- hexagonal CdS (P6_3mc), I2 stacking fault on (0001): r²SCAN with an RPA correction fault energy per unit area 14.3 mJ/m²
- cubic ScN (Fm-3m), coherent twin boundary through the cations on (111): r2SCAN meta-GGA (remark: not checked against measurements) fault energy per unit area 957 mJ/m²
- InP (F-43m), coherent twin boundary on (111), a rotation twin, under 2% tensile biaxial strain in the plane: LDA on r²SCAN geometries (remark: not checked against measurements) fault energy per unit area 15.0 mJ/m²
- RuGa (Pm-3m), antiphase boundary on (110), with a shift of 1/2[1-11], after sliding sideways from the ideal structure: LDA on r²SCAN geometries (remark: the same calculation in r2SCAN missed its lab check) fault energy per unit area 336 mJ/m²
- Ir3Ta (Pm-3m), complex stacking fault on (111), with a shift of 1/6[11-2]: RPBE on r²SCAN geometries (remark: the same calculation in r2SCAN missed its lab check) fault energy per unit area 778 mJ/m²
- ZnTe (F-43m), intrinsic stacking fault on (111), with 10×10²⁰ free holes per cm³: PBEsol on r²SCAN geometries (remark: not checked against measurements) fault energy per unit area 22.0 mJ/m²
- hexagonal BN (P6_3mc), inversion domain boundary of the type IDB* on (11-20): LDA on r²SCAN geometries (remark: not checked against measurements) fault energy per unit area 999 mJ/m²
- hexagonal SiC (P6_3mc), single Shockley stacking fault (1,3) on (0001), 4H polytype, Zhdanov symbol read in the direction of the Si-terminated face: LDA on r²SCAN geometries fault energy per unit area 18.1 mJ/m²